Simulation summary

ordered ZnS0.5Te0.5 (space group P3m1, no. 156), ε_biax = -2.25% in the (11-20) plane by r2SCAN => V/N 23 A^3/atom